1. amorphous In-Zn oxide (In:Zn = 1:2), O atom (bonded to 1 In and 3 Zn; 3.16 Å from the defect) at an O vacancy holding one H (charge -1; as H on metal; the missing O was bonded to 4 Zn; nearest metals Zn at 1.6 Å, Zn at 1.6 Å, Zn at 1.8 Å, Zn at 2.1 Å and Zn at 3.3 Å): r2SCAN (remark: not checked against measurements; a learned potential made the glass; it may ionize in a larger cell; metals trap two of the electrons, and in HSE06 such forms are almost never as stable as charge +1; without the cell's charged background, about 0.2 eV higher per unit of positive charge; with the core hole its sign may differ) initial-state O 1s binding-energy shift (relative to its element's mean in the defect-free film) 0.17 eV, initial-state O 1s binding-energy shift (relative to the same atom without the defect) -0.08 eV
2. polar orthorhombic (Pca21) HfO2 with Y on 12.5% of the cation sites and compensating vacancies on 3.12% of the O sites, with the dopants clustered on neighbouring sites, stress-free, Hf28Y4O62 cell, uniform polarization reversal with the polar and spacer layers swapping roles: HSE06 on r²SCAN+rVV10 geometries (remark: not checked against measurements) switching barrier 53.5 meV per formula unit
3. HfZrO4 [Pc], Hf-site Sb, M_tot = 1 μ_B at q = -4, M_tot = 0 μ_B at q = -5: HSE06 (remark: one charge is never the lowest (negative U); the same atoms are lower as another defect; an unsure charge correction; the host also self-traps holes; such values missed their lab check) emission width at 0 K (hole capture at charge -5) 0.43 eV
4. OH⁻-mediated scission of the B–N bond in B(NH2)2–NHB(NH2)2 in water (boron nitride cluster model), explicit solvation by 3 further H2O, 1 mol dm⁻³ etchant, by an associative mechanism: DLPNO-CCSD(T)/CBS//B3LYP-D4 plus ωB97M-V/SMD solvation (remark: this method missed its lab check; the change with temperature is unreliable) log10 of the Eyring rate per bond in s⁻¹ (80 °C, 1 mol/L of etchant) -3.9
5. fluorinated wurtzite ZnO(10-10), with 11.9 F per nm², ligand transfer F* + AlF(CH3)2 → CH3* + AlF2(CH3), which hands CH3 to a top Zn atom (originally bonded to 4 F and 1 O), 1.34 nm² cell: rev-vdW-DF2//r²SCAN+rVV10 (remark: not checked against measurements; the surface is metastable, as it has a lower form) adsorption energy before reaction (negative if bound) -1.44 eV, reaction energy (from the separated reactants to the separated products) -0.50 eV, reaction energy (from the separated reactants to the adsorbed products, before desorption) -1.90 eV, desorption energy of the gaseous product 1.40 eV, reaction energy (from the separated reactants to the separated products, in the surface's lowest form found) -0.69 eV
6. amorphous Ga-Zn oxide (Ga:Zn = 1:5), hydroxyl's O at interstitial H (charge +1): HSE06 on r²SCAN geometries (remark: such values missed their lab check; a learned potential made the glass; some sites include a lasting rearrangement of the glass) size of the quadrupole coupling C_Q of ¹⁷O (mean over 28 sites) 5.51 MHz, size of the quadrupole coupling C_Q of ¹⁷O (lowest of 28 sites) 3.91 MHz, size of the quadrupole coupling C_Q of ¹⁷O (highest of 28 sites) 6.96 MHz, scatter (1σ) of the size of the quadrupole coupling C_Q of ¹⁷O (over 28 sites) 1.00 MHz, size of the quadrupole coupling C_Q of ¹⁷O (mean over the 5 sites where it's bonded to 1 Ga and 2 Zn) 5.43 MHz, size of the quadrupole coupling C_Q of ¹⁷O (mean over the 19 sites where it's bonded to 3 Zn) 5.42 MHz
7. single Ti adatom at a B-type step on Ti(0001): transition-state theory on PBEsol (remark: the same calculation in r2SCAN+rVV10 missed its lab check on barriers; the program warned about an electronic state; functionals disagree on its spin) rate per path of hopping along the step's foot (25 °C) 9.4e+06 s⁻¹, rate per path of hopping along the step's foot (100 °C) 1.2e+08 s⁻¹, rate per path of hopping along the step's foot (250 °C) 2e+09 s⁻¹, rate per path of hopping along the step's foot (400 °C) 1e+10 s⁻¹
8. reaction Ni(iPr-amd)2* → Ni(CH3CH(CH3)NC(CH2)NCH(CH3)CH3)(iPr-amd)* + H* on Ni/Si-terminated NiSi(111) precovered with 1.3 N(CH3)2 per nm², 1.54 nm² cell, iPr-amd: N,N'-diisopropylacetamidinate: optB88-vdW//rev-vdW-DF2 (remark: the same calculation in rev-vdW-DF2 missed its lab check on clean surfaces' barriers; the layer rearranges into a higher form than its reference, and a lower one may exist) activation barrier from the adsorbed reactant 1.17 eV
9. anatase (TiO2), Ti-site Cu, M_tot = 4 μ_B at q = +1, M_tot = 3 μ_B at q = 0: HISS (remark: the same atoms are lower as another defect; such values missed their lab check) emission width at 0 K (electron capture at charge +1) 0.50 eV
10. Hf2Si [I4/mcm], C on Si's site near Si on Hf's site: LAK + defect scattering theory (remark: not checked against measurements) residual resistivity in the dilute limit (averaged over directions) 42.8 μΩ cm per at.%
11. Al(CH3)3 on Al/Rh-terminated RhAl(110) in the presence of preadsorbed CH3 (7.9 × 10¹⁴ cm⁻²), cell cross-section 1.01 nm^2: rev-vdW-DF2 (remark: an adsorbed state may be short-lived) Al-C bond length within the adsorbate 1.97 Å
12. stack of α-In2Se3 (fourfold side down), α-In2Se3 (fourfold side down) and α-In2Se3 (fourfold side up) (bottom to top) in AbBcA CaAbC BaCcB stacking, registry given bottom first, anions in caps: rev-vdW-DF2 (remark: not checked against measurements; rough, as the gap is nearly or fully closed; sensitive to the choice of valence shells) interlayer binding energy (per interface) 16.94 meV/Å²